Computed values

The neutral point defect V_C in trigonal CHf2N (P-3m1) (relative to the pure elements, supercell of 36 atoms) was studied in LDA, where its formation energy equals 0.9 eV.

Within PBE, the neutral point defect Al_Ga (next to 2 N and 2 P) in monoclinic Al3Ga3NP5 (Cm) (relative to the pure elements, supercell of 36 atoms) is found to have a formation energy of -0.9 eV.

A neutral Sc interstitial in Sc2InGaO6 (R3) (40-atom cell, from the pure elements) was studied in PBE (remark: doubtful), where its formation energy equals 1.5 eV.

The neutral point defect Zr_i in monoclinic Se4TiZr (P2/m) (referenced to the elemental phases, 24 atoms per supercell, biaxial ε∥ = +2.4% in (100)) was studied in PET-OMat-S (machine-learned potential) (remark: doubtful: it includes the strain energy of another functional's geometry), where its formation energy equals -1.7 eV.

The neutral point defect Mo_Se (site 2 of 3) in trigonal MoSe3TaTe (P3m1) (relative to the pure elements, supercell of 24 atoms) was studied in rev-vdW-DF2, where its formation energy equals 3.5 eV.

The neutral point defect B_N in orthorhombic BN (Cmc21) (-3% biaxial (10-10) strain, 32-atom supercell, N-rich conditions) was studied in PBE (remark: doubtful: it includes the strain energy of another functional's geometry), where its formation energy equals 10.1 eV.

A neutral H interstitial in Si2CN4 (Aea2) (28-atom cell, from the pure elements) was studied in PBE, where its formation energy equals 2.7 eV.

Within MACE-MPA-0+D3(BJ) (machine-learned potential), the neutral point defect Se_In (site 2 of 2) in ε-InSe (P-6m2) (+2% biaxial (0001) strain, 32-atom supercell, Se-rich conditions) is found to have a formation energy of 0.9 eV.

The neutral point defect Rb_i in rhombohedral LuRbS2 (R-3m) (relative to the pure elements, supercell of 28 atoms) was studied in MACE-MPA-0 (machine-learned potential), where its formation energy equals 2.5 eV.

Within PBE, the neutral point defect V_N (next to 4 Nb and 2 Ti) in tetragonal N3NbTi2 (I4/mmm) (relative to the pure elements, supercell of 30 atoms) is found to have a formation energy of 1.7 eV.

Within PET-OMat-S (machine-learned potential), the neutral point defect Bi_Tl in rhombohedral BiS2Tl (R-3m) (referenced to the elemental phases, 28 atoms per supercell, biaxial ε∥ = +1.5% in (0001)) is found to have a formation energy of 1.3 eV.

The neutral point defect V_Cu in hexagonal CuSbSr (P63/mmc) (relative to the pure elements, supercell of 24 atoms) was studied in r2SCAN, where its formation energy equals 0.3 eV.

A neutral O vacancy (site 1 of 4) in YNbO4 (P21) (24-atom cell, from the pure elements) was studied in r2SCAN, where its formation energy equals 5.8 eV.

Within r2SCAN, the neutral point defect C_i in tetragonal CNZr2 (P4/mmm) (relative to the pure elements, supercell of 32 atoms) is found to have a formation energy of 4.6 eV.

The neutral point defect V_Al in tetragonal Al4CuRu (I422) (relative to the pure elements, supercell of 24 atoms) was studied in PET-OMat-S (machine-learned potential), where its formation energy equals 1.6 eV.

Within PBEsol, the neutral point defect V_Ag (site 2 of 8) in monoclinic Ag2Au (Cm) (36-atom supercell, Au-rich conditions) is found to have a formation energy of 0.8 eV.

Within revPBE, the neutral point defect Ge_Sn (site 4 of 4) in monoclinic GeSeSn4Te4 (Cm) (relative to the pure elements, supercell of 30 atoms) (remark: doubtful: it includes the strain energy of another functional's geometry) is found to have a formation energy of 0.2 eV.

Within PET-OMat-S (machine-learned potential), the neutral point defect Ge_Si (site 1 of 2) in orthorhombic GeO8Si3 (Cmmm) (relative to the pure elements, supercell of 24 atoms) is found to have a formation energy of 3.2 eV.

Within PBE, the neutral point defect V_Sn in a sheet of OSn (36-atom supercell, O-rich conditions) is found to have a formation energy of 0.6 eV.

Within PW91, the neutral point defect In_i in hexagonal CsInO2 (P63/mmc) (relative to the pure elements, supercell of 32 atoms) (remark: doubtful: it includes the strain energy of another functional's geometry) is found to have a formation energy of 7.5 eV.

The neutral point defect S_Se (site 1 of 3) in trigonal S2Se3TeZn6 (P3m1) (relative to the pure elements, supercell of 36 atoms) was studied in SevenNet-l3i5 (machine-learned potential), where its formation energy equals -0.2 eV.

The neutral point defect Mg_Ge in rhombohedral GeMg2O6Ti (R3) (relative to the pure elements, supercell of 40 atoms) was studied in PBE, where its formation energy equals 1.9 eV.

The neutral point defect V_O (site 4 of 4) in orthorhombic Hf3O8Zr (Pmmm) (relative to the pure elements, supercell of 24 atoms) was studied in PW91 (remark: doubtful: it includes the strain energy of another functional's geometry), where its formation energy equals 6.8 eV.

Within r2SCAN+rVV10, a neutral H interstitial in MoSTe (Cm) (27-atom cell, from the pure elements) is found to have a formation energy of 1.3 eV.

The neutral point defect V_Fe in trigonal CoFeNi (P3m1) (relative to the pure elements, supercell of 27 atoms) was studied in MACE-MPA-0 (machine-learned potential), where its formation energy equals 1.5 eV.

Within PET-OMAD-S (machine-learned potential), the neutral point defect Ti_i in tetragonal AgTi (P4/nmm) (32-atom supercell, Ag-rich conditions) is found to have a formation energy of 3.8 eV.

Within MACE-MPA-0 (machine-learned potential), the neutral point defect V_Zn (site 5 of 5) in trigonal MgO6Zn5 (P3m1) (relative to the pure elements, supercell of 36 atoms) is found to have a formation energy of 4.6 eV.

Within MACE-MPA-0 (machine-learned potential), a neutral O vacancy (next to 2 Ga) in SrLaGaO4 (I4mm) (35-atom cell, from the pure elements) is found to have a formation energy of 5.0 eV.

Within PBE+D3(BJ), the neutral point defect H_i in cubic H2Lu (24-atom supercell, H-rich conditions) (remark: doubtful: it includes the strain energy of another functional's geometry) is found to have a formation energy of -0.3 eV.

Within PBE, the neutral point defect V_Ti (5-fold site) in tetragonal Ba2O8Ti3Y (P4/mmm) (relative to the pure elements, supercell of 28 atoms) is found to have a formation energy of 1.9 eV.

The neutral point defect Sb_i in monoclinic Al4As3Sb (Cm) (+1.2% biaxial strain in the (10-10) plane of the ordered structure, 32-atom supercell, referenced to the pure elements) was studied in PBEsol (remark: doubtful), where its formation energy equals 2.9 eV.

Within PBE, a neutral Al vacancy in zinc-blende AlAs (F-43m) (32-atom cell, Al-rich) (remark: doubtful: it includes the strain energy of another functional's geometry) is found to have a formation energy of 3.9 eV.